Computed values

BN (F-43m), Mn on B's site, charge 0, spin 2, about D2d symmetry, nucleus: Mn with 4 N at 1.81 to 1.82 Å, part of the defect and with the most spin; DFT-HSE06 (remark: transition-metal guests' couplings missed their lab check; the ground state is unsure; the orbital term is left out, and may be large); isotropic hyperfine constant a of ⁵⁵Mn: -75.0 MHz; ⁵⁵Mn dipolar HFC constant (A∥ − A_iso)/2: 10.8 MHz
hydroxylated α-Al2O3(1-102), with 4.1 terminal OH and 4.1 bridging OH per nm², band of the Al-O stretch of O bonded to three Al and Hf (mixed with the Al-O stretch of OH bonded to Al; one mode per cell) at the reacting site after the step O-H* + HfCl4 → O-HfCl3* + HCl, 1.2 nm² cell; r2SCAN+rVV10 (remark: the product may have lower forms; less sure, as it couples to atoms that were held); share of the assigned vibration in the band: 25 %
missing O atom near the interface of amorphous ZrO2 with amorphous SiO2, within a-ZrO2, 4.0 Å beyond interface 2, first shell of 3 Zr; HISS (remark: one site in one model; the glass itself may hold the carrier; the same calculation in HSE06 missed its lab check); 0/-1 CTL referenced to the VBM of amorphous ZrO2: 5.44 eV
HfO2 (Pca21), C on O's site next to a vacancy of O, charge +3, spin 1/2, on the O site with 3 Hf at a mean 2.10 Å and the O site with 4 Hf at a mean 2.18 Å, about C1 symmetry, nucleus: Hf with 5 O at 2.05 to 2.13 Å and 1 C at 2.20 Å, 2.2 Å from the atom with the most spin; r2SCAN on HSE06 geometries (remark: the electron may be partly the host's own; the isotropic part lacks core polarization); Hf-177 isotropic HFCC: 42.2 MHz; axial part (A∥ − A_iso)/2 of the ¹⁷⁷Hf hyperfine tensor: 6.46 MHz
missing oxygen atom near the interface of o-HfO2(100) on a-SiO2, 0.3 Å into the orthorhombic HfO2 from interface 2, total charge +1, reaction: H in the O vacancy → the vacancy + H on a nearby anion; DFT-r2SCAN (remark: one path at one site in one model; only H's modes are counted; not checked against measurements); ΔE_ZPE‡ (forward, H): -0.075 eV; zero-point energy of the transition state minus that of the reactant state, with deuterium: -0.053 eV; zero-point correction to the reverse barrier with hydrogen: -0.161 eV; zero-point shift of the backward barrier, ²H: -0.114 eV; ΔZPE of reaction for H: 0.086 eV; zero-point vibrational energy (ZPVE) correction to the energy of reaction, deuterium case: 0.061 eV
indium gallium oxide (amorphous, 3 In per 1 Ga), O atom (bonded to 3 In and 1 Ga; 2.70 Å from the defect) at an O vacancy holding one H (charge +1; as H on metal; the missing O was bonded to 3 In and 1 Ga; nearest metals In at 2.0 Å, In at 2.4 Å, Ga at 2.5 Å, In at 2.6 Å and In at 2.8 Å); LAK on r2SCAN geometries (remark: such values missed their lab check; a learned potential made the glass; includes a lasting rearrangement of the glass); ¹⁷O quadrupole coupling constant (C_Q): -2.64 MHz
a-InGaZnO (In:Ga:Zn = 1:4:1), O atom (bonded to 3 Ga; 3.45 Å from the defect) at interstitial H (charge -1; as a hydroxyl; nearest metals Ga at 2.4 Å, Ga at 2.6 Å, Zn at 2.7 Å, Ga at 2.8 Å and In at 3.0 Å); DFT-r2SCAN (remark: such values missed their lab check; a learned potential made the glass; it may ionize in a larger cell; metals trap two of the electrons, and in HSE06 such forms are almost never as stable as charge +1); ¹⁷O quadrupole coupling constant (C_Q): 5.20 MHz; electric field gradient asymmetry parameter: 0.13
TiAlN2 (I41/amd), iron at an interstitial site, atomically ordered alloy; DFT-r2SCAN (remark: not checked against measurements); E_sol(Fe) vs. bulk Fe: 7.40 eV